{"formula": "CH3F* → CH3* + F* step on ZrSi2(021) with Si termination and axes c < a < b", "xc": "rev-vdW-DF2", "remark": "this method missed its lab check; a structure isn't fully relaxed", "activation barrier from the adsorbed reactant [eV]": 0.79, "energy of the transition state relative to the gas-phase reactant [eV]": 0.49}
{"formula": "cubic Y2O3", "sg": "No. 206", "case": "V_{Y}-V_{O} associate, charge -2, spin 1/2, on the Y site with 6 O at a mean 2.28 Å, about C1 symmetry, nucleus: Y with 5 O at 2.22 to 2.30 Å, 4.2 Å from the atom with the most spin", "xc": "r2SCAN on HSE06 geometries", "remark": "hardly checked against measurements for such a metal; the orbital term is left out, and may be large; the isotropic part lacks core polarization", "isotropic ⁸⁹Y hyperfine coupling a [MHz]": -90.4, "axial ⁸⁹Y hyperfine coupling b (A∥ = a + 2b) [MHz]": -7.71}
{"formula": "gaseous CHF2CH2", "case": "name: 2,2-difluoroethyl radical", "xc": "binary-encounter-Bethe (BEB) theory on G0W0 levels//ωB97X-D3(BJ)", "remark": "not checked against measurements", "electron energy at the peak of the ionization cross section [eV]": 98}
{"formula": "antipolar orthorhombic Pbca Hf0.5Zr0.5O2 with a barium cation fraction of 3.12% and a compensating oxygen-vacancy concentration of 1.56% of O sites", "case": "lattice-matched to the polar phase's (001) plane under -1% biaxial strain, own minimum-energy orientation, cation disorder from a single Zr16Hf15BaO63 SQS", "xc": "HSE06 on r2SCAN+rVV10 geometries", "remark": "not checked against measurements", "highest filled level relative to the polar Pca21 film's (aligned at the anions) [eV]": -0.10, "lowest empty level relative to the polar Pca21 film's (aligned at the anions) [eV]": 0.00}
{"formula": "migration of O interstitials along the (131) twin boundary in TiSi2 with the C54 structure", "case": "taking a as the shortest and c as the longest cell axis", "xc": "RPBE", "remark": "not checked against measurements", "segregation energy from the same defect in bulk TiSi2 (negative if bound) [eV]": -1.07}
{"formula": "4H-SiC", "sg": "P63mc", "case": "As on Si's site next to B on C's site, 4H polytype, charge +1, spin 1/2, on the quasi-cubic site of C and the quasi-cubic site of Si, about C1 symmetry, nucleus: Si with 3 C at 1.88 to 1.89 Å and 1 B at 1.93 Å, 1.93 Å from the atom with the most spin", "xc": "DD-PBE0 on HSE06 geometries", "remark": "probably depends on the cell's size", "net spin on the atom (in its Voronoi cell) [electrons]": 0.002}
{"formula": "amorphous InZnO_x (In/Zn = 2/1)", "case": "O atom (bonded to 3 In and 1 Zn; 3.17 Å from the defect) at an O vacancy (charge 0; the missing O was bonded to 3 In and 1 Zn; nearest metals In at 1.7 Å, In at 2.2 Å, Zn at 2.3 Å, In at 2.7 Å and Zn at 3.4 Å)", "xc": "r2SCAN", "remark": "not checked against measurements; a learned potential made the glass; it may ionize in a larger cell; with the core hole its sign may differ", "initial-state O 1s binding-energy shift (relative to its element's mean in the defect-free film) [eV]": 0.09, "initial-state O 1s binding-energy shift (relative to the same atom without the defect) [eV]": -0.24}
{"formula": "monoclinic HfO2", "case": "Lu_{Hf}-Lu_{Hf} associate, total magnetization (μB): 1 for q = -1, 0 for q = -2, metastable minimum for q = -1", "xc": "r2SCAN", "remark": "one charge is never the lowest (negative U); the pair isn't bound at some charges; this method missed its lab check", "transition level above valence band (-1/-2) [eV]": 0.26, "transition level below conduction band (-1/-2) [eV]": 4.32}
{"formula": "H2O2 on clean Ta(110)", "case": "coverage 0.81 per nm², reacted: split into 2 × OH (on Ta), 1 O-O bond opened", "xc": "r2SCAN+rVV10", "shortest bond from adsorbate O to surface Ta [Å]": 2.18}
{"formula": "NH2/H-terminated GaN(10-10) (one NH2 per surface Ga, one H per surface N)", "case": "reaction N-H* + AlMe3 → N-AlMe2* + CH4 (first ligand exchange), simulation cell of area 0.99 nm²", "xc": "r2SCAN+rVV10", "length of the new Al-N bond in the product [Å]": 1.84}
{"formula": "the gas-phase dissociative ionization e⁻ + MgCp(iPr) → Mg(iPr) + Cp⁺ + 2 e⁻", "xc": "ωB97M-V//ωB97X-D3(BJ)", "remark": "not checked against measurements", "thermochemical threshold energy at 0 K [eV]": 11.91}
{"formula": "metathesis reaction WOF4 + GeH4 → WH(O)F3 + GeH3F in the gas phase", "xc": "ωB97M-V//ωB97X-D3(BJ)", "remark": "not checked against measurements", "reaction enthalpy at 298 K [kJ/mol]": 76.9, "Gibbs energy of reaction at 100 °C and 1 bar [kJ/mol]": 65.6, "Gibbs energy of reaction at 200 °C and 1 bar [kJ/mol]": 62.5, "Gibbs energy of reaction at 300 °C and 1 bar [kJ/mol]": 59.4, "Gibbs energy of reaction at 400 °C and 1 bar [kJ/mol]": 56.4}